According to r²SCAN, C18CsGa9O6Ta6Ti24 (P-62m) has a mass per unit volume of 6.38 g/cc, an energy relative to the most stable decomposition products of 75 meV/atom, an atomisation energy per atom of 6.49 eV/atom and an electronic density of states at the Fermi level N(EF) of 0.37 per eV per atom.
At the r²SCAN+rVV10 level, Al2BeN4Si (I-42m) shows a formation energy from the elements of -1.5 eV/atom.
At the r²SCAN+U+rVV10 level, Cu2NaO4 (110) (I4_1/a) shows a work function Φ of 5.8 eV.
At the r²SCAN+rVV10 level, Lu3Pd4 (10-10) (R-3) shows a γ_surf of 1.6 J m-2.
As measured, AgF (rock salt (B1), Fm-3m) has a density of 7.076 g/cm³. At the rev-vdW-DF2 level, AgF (Cmcm) shows a mass per unit volume of 7.30 g/cc and an energy relative to the most stable decomposition products of 16 meV/atom.
At the r²SCAN+rVV10 level, CN2Si2Zn (10-10) (P6_3mc) shows a valence band maximum below the vacuum level of 5.7 eV.
According to a search for surface states (r²SCAN), Ga2GeMgN4 (I-42m) (remark: may differ on a face or cut of like energy) has a theoretical in-gap extent of unoccupied surface states below the bulk CBM of 0.17 eV, a theoretical intrusion of filled surface bands into the bulk gap of 0.35 eV and a theoretical portion of the bandgap spanned by surface states of 0.52 eV.
According to HSE06+D3, Pr2S2Se (Pnma) (remark: 4f levels left out) has a theoretical smallest direct gap of 1.10 eV.
According to HSE06, AlCl6Ir (Fdd2) has a theoretical electronic band gap of 3.8 eV.
At the r²SCAN level, LuMo3 (P4/nmm) shows an incompressibility of 135 GPa.
According to HSE06, cubic CaGeO3 perovskite (Pm-3m) has a theoretical smallest direct gap of 3.93 eV and a theoretical band-gap energy (incl. SOC) of 2.89 eV.
At the r²SCAN+rVV10 level, O4WZn (P2/c) shows a modulus of rigidity (G) of 60 GPa and a Young's modulus (Y) of 161 GPa.